Within vdW-DF2, rhombohedral LiMg3Ge8 [R-3m, #166] is found to have an energy of formation of -0.09 eV per atom.
Na2TlInI4 [P2/m] was studied in LDA (remark: doubtful: it includes the strain energy of another functional's geometry), where its energy of formation equals -1.09 eV per atom.
Within PET-OMAD-S (machine-learned potential), triclinic GaSbSSe3 [P1, #1] is found to have an energy of formation of -0.22 eV per atom.
Bi3SbO8 [P-1] was studied in r²SCAN, where its energy of formation equals -1.30 eV per atom.
Ti2TaNbGe4As4 [I4mm] was studied in PBEsol, where its energy of formation equals -0.57 eV per atom.
Within PET-OMAD-S (machine-learned potential), monoclinic ZrSnS3Se [C2/m, #12] is found to have an energy of formation of -0.90 eV per atom.
tetragonal MgLa2Zn3Al4 [P-4m2, #115] was studied in HSE06, where its energy of formation equals -0.43 eV per atom.
Within HSE06, PbGaAlSe4 [P4/nbm] is found to have an energy of formation of -0.80 eV per atom.
Within rVV10, rhombohedral AsAt3 [R-3, #148] is found to have an energy of formation of -0.30 eV per atom.
Within MACE-MPA-0 (machine-learned potential), tetragonal CoAgSn4 [P4/mmm, #123] is found to have an energy of formation of -0.01 eV per atom.
Within MS0, orthorhombic ZrSnS2Se2 [Imm2, #44] (remark: doubtful: it includes the strain energy of another functional's geometry) is found to have an energy of formation of -0.91 eV per atom.
tetragonal SrScAg5 [I-4m2, #119] was studied in LDA (remark: doubtful: it includes the strain energy of another functional's geometry), where its energy of formation equals -0.16 eV per atom.
tetragonal CdAu5Al [P4/mmm, #123] was studied in OFR2, where its energy of formation equals -0.22 eV per atom.
Within optB88-vdW, rhombohedral CaAl4As4Se [R3m, #160] (remark: doubtful: it includes the strain energy of another functional's geometry) is found to have an energy of formation of -0.76 eV per atom.
Within HSE06, orthorhombic In4AlP4As [Imm2, #44] is found to have an energy of formation of -0.40 eV per atom.
Within PBEsol, monoclinic FrCsIn2S4 [C2, #5] is found to have an energy of formation of -0.93 eV per atom.